With r2SCAN meta-GGA, we obtain for Mg3NiAg2In3 in P-62m a bare intraband plasma frequency ħω_p of 5.58 eV, a smallest principal Drude plasma energy ħω_p of 5.43 eV, a lowest plasmon excitation energy of 10.96 eV, a localized surface plasmon resonance quality factor −ε1/ε2 at 633 nm of 0.22, an αs (opaque sample) of 28 % and a visible transmittance T_vis at a film thickness of 10 nm of 13 %. Calculations on Ca2MgZn4Ga3 in P-4m2 with r2SCAN meta-GGA yield a bare intraband plasma frequency ħω_p of 5.75 eV, a smallest principal Drude plasma energy ħω_p of 5.51 eV, a lowest plasmon excitation energy of 12.61 eV, an αs (opaque sample) of 35 %, a visible transmittance T_vis at a film thickness of 10 nm of 24 % and a hyperbolic bandwidth of 0.00 eV. With r2SCAN meta-GGA, we obtain for AcPd2F8 in Immm a bare intraband plasma frequency ħω_p of 2.48 eV, a smallest principal Drude plasma energy ħω_p of 0.33 eV, a lowest plasmon excitation energy of 2.34 eV, an interband transition threshold of 0.98 eV, an energy width of the transparent range above the plasmon of 0.04 eV and an αs (opaque sample) of 67 %. Calculations on Y3PdZn3Ge2 in P-62m with r2SCAN meta-GGA yield a bare intraband plasma frequency ħω_p of 2.77 eV, a smallest principal Drude plasma energy ħω_p of 2.44 eV, a lowest plasmon excitation energy of 14.32 eV, an αs (opaque sample) of 50 %, a visible transmittance T_vis at a film thickness of 10 nm of 25 % and a hyperbolic bandwidth of 0.03 eV. Calculations on Zr4Ag5 in I4/mmm with r2SCAN meta-GGA yield a bare intraband plasma frequency ħω_p of 3.13 eV, a smallest principal Drude plasma energy ħω_p of 2.94 eV, a lowest plasmon excitation energy of 10.95 eV, an αs (opaque sample) of 40 %, a visible transmittance T_vis at a film thickness of 10 nm of 19 % and a hyperbolic bandwidth of 0.00 eV. Calculations on TiPd8Ge2 in C2/m with r2SCAN meta-GGA yield a bare intraband plasma frequency ħω_p of 3.09 eV, a smallest principal Drude plasma energy ħω_p of 2.28 eV, a localized surface plasmon resonance quality factor −ε1/ε2 at 633 nm of 0.08, an αs (opaque sample) of 38 %, a visible transmittance T_vis at a film thickness of 10 nm of 17 % and a hyperbolic bandwidth of 0.00 eV. With r2SCAN meta-GGA, we obtain for Hf3Mo2Ag in P4/mmm a bare intraband plasma frequency ħω_p of 4.58 eV, a smallest principal Drude plasma energy ħω_p of 3.78 eV, a lowest plasmon excitation energy of 13.82 eV, a localized surface plasmon resonance quality factor −ε1/ε2 at 633 nm of 0.29, an αs (opaque sample) of 40 % and a visible transmittance T_vis at a film thickness of 10 nm of 35 %. Calculations on ScMgZn in P63/mmc with r2SCAN meta-GGA yield a bare intraband plasma frequency ħω_p of 4.46 eV, a smallest principal Drude plasma energy ħω_p of 4.16 eV, a lowest plasmon excitation energy of 13.03 eV, an αs (opaque sample) of 43 %, a visible transmittance T_vis at a film thickness of 10 nm of 28 % and a hyperbolic bandwidth of 0.00 eV. With r2SCAN meta-GGA, we obtain for NdPdSb in P63/mmc a bare intraband plasma frequency ħω_p of 1.86 eV, a smallest principal Drude plasma energy ħω_p of 1.22 eV, a lowest plasmon excitation energy of 13.32 eV, an αs (opaque sample) of 51 %, a visible transmittance T_vis at a film thickness of 10 nm of 31 % and a hyperbolic bandwidth of 0.10 eV. Calculations on Ta4CuB in P4/mcc with r2SCAN meta-GGA yield a bare intraband plasma frequency ħω_p of 3.73 eV, a smallest principal Drude plasma energy ħω_p of 3.02 eV, a lowest plasmon excitation energy of 20.99 eV, a localized surface plasmon resonance quality factor −ε1/ε2 at 633 nm of 0.00, an αs (opaque sample) of 40 % and a visible transmittance T_vis at a film thickness of 10 nm of 22 %. Calculations on Hf2RuAl3 in R-3m with r2SCAN meta-GGA yield a bare intraband plasma frequency ħω_p of 4.03 eV, a smallest principal Drude plasma energy ħω_p of 3.84 eV, a lowest plasmon excitation energy of 18.14 eV, a localized surface plasmon resonance quality factor −ε1/ε2 at 633 nm of 0.20, an αs (opaque sample) of 40 % and a visible transmittance T_vis at a film thickness of 10 nm of 27 %. Calculations on V2Pd2C in R-3m with r2SCAN meta-GGA yield a bare intraband plasma frequency ħω_p of 4.87 eV, a smallest principal Drude plasma energy ħω_p of 2.96 eV, a lowest plasmon excitation energy of 11.18 eV, an αs (opaque sample) of 37 %, a visible transmittance T_vis at a film thickness of 10 nm of 16 % and a hyperbolic bandwidth of 0.00 eV. With r2SCAN meta-GGA, we obtain for FeCoNiAl in F-43m a bare intraband plasma frequency ħω_p of 6.82 eV, a lowest plasmon excitation energy of 16.91 eV, a localized surface plasmon resonance quality factor −ε1/ε2 at 633 nm of 0.09, an αs (opaque sample) of 39 %, a visible transmittance T_vis at a film thickness of 10 nm of 24 % and a mean interband ε″ (800–2500 nm) of 3.8. Calculations on Ti3NbGa2 in P4/mmm with r2SCAN meta-GGA yield a bare intraband plasma frequency ħω_p of 3.76 eV, a smallest principal Drude plasma energy ħω_p of 1.86 eV, a lowest plasmon excitation energy of 17.73 eV, an αs (opaque sample) of 42 %, a visible transmittance T_vis at a film thickness of 10 nm of 19 % and a hyperbolic bandwidth of 0.00 eV. With r2SCAN meta-GGA, we obtain for TaMoB3 in Cmcm a bare intraband plasma frequency ħω_p of 5.32 eV, a smallest principal Drude plasma energy ħω_p of 3.44 eV, a localized surface plasmon resonance quality factor −ε1/ε2 at 633 nm of 0.50, an αs (opaque sample) of 33 %, a visible transmittance T_vis at a film thickness of 10 nm of 20 % and a hyperbolic bandwidth of 0.00 eV. With r2SCAN meta-GGA, we obtain for HfNiIrGa in I-4m2 a bare intraband plasma frequency ħω_p of 2.25 eV, a smallest principal Drude plasma energy ħω_p of 1.88 eV, a lowest plasmon excitation energy of 17.50 eV, an αs (opaque sample) of 45 %, a visible transmittance T_vis at a film thickness of 10 nm of 16 % and a hyperbolic bandwidth of 0.00 eV.